V_O filled by one H in amorphous In-Zn-O, In:Zn = 1:1 by HISS (remark: a learned potential made the glass; not checked against measurements; only 9 of 21 sites gave a value; in r2SCAN it would probably ionise first at some sites) -> standard deviation over sites of the lowest single-hop barrier (charge +1, H moves among the metals) 0.55 eV